rhombohedral SrAl2Zn2Ga2 in R-3m, no. 166 by GGA-PBEsol (remark: without LO-TO splitting) → highest Γ-point phonon frequency 258 cm^-1
trigonal HgZn3SeTe3 in P3m1, no. 156 by r²SCAN (remark: without LO-TO splitting) → highest Γ-point phonon frequency 216 cm^-1
rhombohedral Gd2B in R-3m, no. 166 by HSE03 (remark: without LO-TO splitting) → highest Γ-point phonon frequency 354 cm^-1
tetragonal Ni5SbTe2 in I4/mmm, no. 139 by r2SCAN+rVV10 (remark: without LO-TO splitting) → highest Γ-point phonon frequency 267 cm^-1
trigonal ZrVS3Se in P3m1, no. 156, on the lattice of ZrSnS3Se by r2SCAN+rVV10 (remark: without LO-TO splitting) → highest Γ-point phonon frequency 332 cm^-1
hexagonal Zr2N2Se in P63/mmc, no. 194, at 12 GPa by GGA-PBEsol (remark: without LO-TO splitting) → highest Γ-point phonon frequency 655 cm^-1
tetragonal Al3P2As in I-4m2, no. 119, at 2 GPa by GGA-PBEsol (remark: without LO-TO splitting) → highest Γ-point phonon frequency 446 cm^-1
Sc2C in Fd-3m by GGA-PBEsol (remark: without LO-TO splitting) → highest Γ-point phonon frequency 600 cm^-1